DFT results

DFT-r2SCAN predicts that Sr₆ScAl(BO₃)₆ (R3̄) has an electrons per atom (filled shells, O 2p) of 5.1 and a band centre from the valence band top (filled shells, O 2p) of -2.35 eV. r2SCAN+rVV10 predicts that AgScTe₂ (R3̄m) has an electrons per atom (filled shells, Te 5p) of 4.8 and a band centre from the valence band top (filled shells, Te 5p) of -2.90 eV. DFT-r2SCAN gives La₂Y₂Ru (C2/m) an electrons per atom (filled shells, Ru 4d) of 7.4 and a band centre from the Fermi level (filled shells, Ru 4d) of -2.40 eV. DFT-r2SCAN predicts that CaScPd (P4/nmm) has an electrons per atom (filled shells, Sc 3d) of 1.8, a band centre from the Fermi level (filled shells, Sc 3d) of -1.94 eV, an electrons per atom (filled shells, Pd 4d) of 9.4 and a band centre from the Fermi level (filled shells, Pd 4d) of -3.58 eV. DFT-r2SCAN gives AlNb₃(PO₄)₆ (R3) an electrons per atom (filled shells, O 2p) of 5.0 and a band centre from the valence band top (filled shells, O 2p) of -3.02 eV. DFT-r2SCAN gives LaIrZnGe2 (I-4m2) an electrons per atom (filled shells, Zn 3d) of 9.9, a band centre from the Fermi level (filled shells, Zn 3d) of -7.67 eV, an electrons per atom (filled shells, Ge 4s) of 1.4, a band centre from the Fermi level (filled shells, Ge 4s) of -9.21 eV, an electrons per atom (filled shells, Ge 4p) of 3.1 and a band centre from the Fermi level (filled shells, Ge 4p) of -3.47 eV. DFT-r2SCAN gives Sr₂Mg₂Pd (C2/c) an electrons per atom (filled shells, Pd 4d) of 9.7 and a band centre from the Fermi level (filled shells, Pd 4d) of -2.89 eV. r2SCAN+rVV10 gives Fr₃Bi₂Cl₉ (P3̄m1) an electrons per atom (filled shells, Bi 6s) of 2.0, a band centre from the valence band top (filled shells, Bi 6s) of -9.10 eV, an electrons per atom (filled shells, Bi 6p) of 1.9, an electrons per atom (filled shells, Cl 3p) of 5.5 and a band centre from the valence band top (filled shells, Cl 3p) of -1.89 eV. r2SCAN+rVV10 predicts that SbTeAt (C2/m) has an electrons per atom (filled shells, Te 5p) of 4.1, a band centre from the valence band top (filled shells, Te 5p) of -2.38 eV, an electrons per atom (filled shells, At 6p) of 5.2 and a band centre from the valence band top (filled shells, At 6p) of -1.72 eV. DFT-r2SCAN predicts that NaPTeO₅ (P1̄) has an electrons per atom (filled shells, P 3p) of 1.1, a band centre from the valence band top (filled shells, P 3p) of -5.16 eV, an electrons per atom (filled shells, Te 5s) of 1.5, a band centre from the valence band top (filled shells, Te 5s) of -8.39 eV, an electrons per atom (filled shells, Te 5p) of 1.8 and a band centre from the valence band top (filled shells, Te 5p) of -4.76 eV. r2SCAN+rVV10 gives CsRbTl₂Br₄ (P2/m) an electrons per atom (filled shells, Cs 5p) of 6.0, a band centre from the valence band top (filled shells, Cs 5p) of -7.08 eV, an electrons per atom (filled shells, Rb 4p) of 6.0, a band centre from the valence band top (filled shells, Rb 4p) of -9.75 eV, an electrons per atom (filled shells, Tl 6s) of 2.0 and a band centre from the valence band top (filled shells, Tl 6s) of -3.42 eV. DFT-r2SCAN predicts that YTaCo₂Sb₂ (Pmn2₁) has an electrons per atom (filled shells, Y 4d) of 2.4, a band centre from the valence band top (filled shells, Y 4d) of -2.13 eV, an electrons per atom (filled shells, Ta 5d) of 4.0, a band centre from the valence band top (filled shells, Ta 5d) of -2.31 eV, an electrons per atom (filled shells, Co 3d) of 8.1 and a band centre from the valence band top (filled shells, Co 3d) of -1.32 eV.